formula & symmetry & case & method & vacuum work function [eV] \\
\hline
rhombohedral ZrInSeS(11$\bar{2}$0) slab & R3m & 5.4 Å film & DFT-r2SCAN & 4.2 \\
hexagonal ThPtIn(10$\bar{1}$0) slab & P$\bar{6}$2m & 19.5 Å film & HSE03 & 3.2 \\
rhombohedral Co$_{3}$NiO$_{8}$ & R$\bar{3}$m & 2D form, 2 layers & r2SCAN-L & 7.8 \\
orthorhombic ScZr$_{7}$(100) slab & Immm & 7.8 Å film & DFT-HSE06 & 3.1 \\
cubic Co$_{5}$Se$_{8}$(001) slab & F$\bar{4}$3m & 9.7 Å film & DFT-PBEsol & 5.1 \\
orthorhombic NbV$_{2}$W$_{3}$Mo$_{6}$(010) slab & Cmmm & 14.0 Å film & DFT-HSE06 & 4.2 \\
NiCu$_{2}$Al$_{2}$ & - & thin film exposing the (0001) face, about 10 Å thick (on the ordered crystal's own axes) & DFT-r2SCAN & 4.2 \\
orthorhombic Hf$_{3}$RhCo$_{2}$(100) slab & Cmmm & 9.0 Å film & DFT-r2SCAN & 4.0 \\